Within r2SCAN+rVV10, the planar-constrained layered hexagonal phase of Al$_{0.75}$Sc$_{0.25}$N with 2.08% of the cations replaced by Hf and 2.08% of the anions by C (no applied stress, one SQS realization with cell contents Al$_{35}$Sc$_{12}$HfCN$_{47}$) is found to have an average volume per cation of 21.44 Å³ and a c/a ratio of 1.255.